First-principles data

- Cs₂AgSbCl₆ double perovskite, under +3.6% shear between [110] and [001]: TPSS (remark: doubtful) effective mass of electrons 0.36 m₀
- RuCo2Si6 (P-3m1): DFT-PBEsol atomic volume 13.2 Å^3/atom
- LiCaGa (P-6m2): DFT-PBEsol atomic volume 22.5 Å^3/atom
- Ge2 Ni1 Pt1 (#26), +1.2% equibiaxial strain in (001): DFT-PBEsol electronic DOS in a window of about ±0.2 eV centered on the Fermi energy 0.294 states/eV per atom, average in-plane normal stress (+ tensile, − compressive) 2.132 GPa
- Al1 As4 Ga1 In2 (#25): DFT-PBE K_0 54 GPa
- Ba3 O9 Sn1 Ti2 (#123), ε_[001] = +0.8%, uniaxial: DFT-PBE effective mass of electrons 0.66 m₀
- N1 P1 Sc2 (#123): DFT-PBE atomic volume 15.3 Å^3/atom
- Ba1 O6 Pb1 Zr2 (#25), under biaxial strain of +3% in the (001) plane, other dimensions fixed: vdW-DF (remark: doubtful) effective mass of electrons 0.74 m₀